Computed values

Calculations on MgIn2Se4 in Fd-3m with r2SCAN+rVV10 yield a shear elastic modulus of 21 GPa and a modulus of elasticity in tension of 57 GPa.
Calculations on thortveitite-type Ca2As2O7 in C2/m with r2SCAN yield a r2SCAN high-frequency relative permittivity of 2.89.
Calculations on Th2Cu2In in P4/mbm with r2SCAN yield a net magnetization of 0.0 μB/atom.
Calculations on MgPdSn (111) in F4̄3m with r2SCAN yield a surface energy γ of 0.9 J/m2.